Calculated properties

Calculations on the (001) surface of tetragonal SrMgSi in P4/nmm with r2SCAN yield a WF of 1.7 eV.

Calculations on HgWS2 in P-6m2 with HSE06 yield a computed E_gap of 0.1 eV.

Calculations on the (0001) surface of AlTa4S8 in P63/mmc with the study of adsorption in HSE06 (starting from r2SCAN's structures) yield a ΔE_H* (HSE06) of -0.97 eV.

Calculations on monoclinic PbHfGe4O12 in C2/m with r2SCAN+rVV10 yield a formation energy per atom of -2.1 eV atom⁻¹.

With r2SCAN, we obtain for the (210) surface of cubic Ca12IrPb4 in Im-3m a γ_surf of 0.7 J m⁻².

With r2SCAN, we obtain for triclinic Sn5O6 in P-1 a formation energy per atom of -1.5 eV atom⁻¹.

With r2SCAN+rVV10, we obtain for Pb2Mn5O12 in P-1 a modulus of rigidity of 37 GPa and a tensile modulus of 96 GPa.

Calculations on trigonal Sm6Ge2RuS14 in P3 with r2SCAN yield a formation energy per atom of -1.7 eV atom⁻¹.

With TASK, we obtain for calcium ferrite-type CaAl2O4 in Pnma a computed Eg^dir − Eg (TASK) of 0.00 eV.

With r2SCAN+U, we obtain for rhombohedral RbNdF4 in R-3m a volume per atom of 18 Å³ per atom.

Calculations on tetragonal EuYPd6 in P4/mmm with r2SCAN yield a volume per atom of 18 Å³ per atom.

With r2SCAN, we obtain for tetragonal CrFe2Pt4 in P4/mmm a modulus of rigidity of 96 GPa and a tensile modulus of 252 GPa.